First-principles data

[rev-vdW-DF2] the reaction Rh(MeCp)(chd)* → Rh(MeCp)* + chd* on Rh(111) precovered with 7.6 CO per nm², 1.57 nm² cell, chd: 1,3-cyclohexadiene (remark: the barrier may be too high, as the path starts above the reactants' lowest state): Rh–C distance in the transition state, breaking bond = 2.36 Å, ν_imag of the transition state (magnitude, slab frozen) = 30 cm^-1, net Bader charge of the adsorbate at the transition state = 1.04 e, ZPE difference between transition state and initial state = -0.06 eV